Computed values

formula; symmetry; theory; frequency of the lowest Γ-point optical mode (negative values denote imaginary frequencies) [cm⁻¹]; κl,avg (300 K) [W m-1 K-1]; Tr(κL)/3 at 300 K with zero isotopic mass variance [W m-1 K-1]
Sc7InN8; Cmmm; PET-OMat-S (machine-learned potential); 144.8; 13.33; 13.34